DFT results

amorphous phase of In-Ga-Zn-O with 3:1:1 cation stoichiometry, Zn atom (bonded to 3 O; 3.97 Å from the defect) at an O vacancy holding one H (charge +1; as H on metal; the missing O was bonded to 2 In and 2 Zn; nearest metals Zn at 1.9 Å, Zn at 1.9 Å, In at 2.1 Å, In at 2.5 Å and Zn at 3.7 Å) | DFT-r2SCAN (remark: such values missed their lab check; a learned potential made the glass) | ⁶⁷Zn C_Q 51.9 MHz | electric-field-gradient (EFG) asymmetry η 0.33